DFT results

Mg2Sc2Zr (I4/mmm), (101) surface, 9.5 Å film / v2-sregTM / density of states within about 0.2 eV of the Fermi level: 0.991 states/eV per atom